crystal	symmetry	case	theory	result
Pt2Ni3CuAl6	#38	-	PBEsol	N(E) within ~0.4 eV of E_F 0.336 states/eV per atom
FeIr3	Pm-3m	+1.5% uniaxial strain along [110]	PBEsol+SOC	N(E) within ~0.4 eV of E_F 1.087 states/eV per atom; largest atomic spin magnetic moment 2.307 μ_B; largest magnitude of the atomic orbital moment μ_L 0.081 μ_B
Ta2Se8ICl	#1	on the lattice of Ta2Te8ICl	rev-vdW-DF2	N(E) within ~0.4 eV of E_F 0.543 states/eV per atom
Ge3Bi2Se6	#160	at 2 GPa	rev-vdW-DF2	N(E) within ~0.4 eV of E_F 0.220 states/eV per atom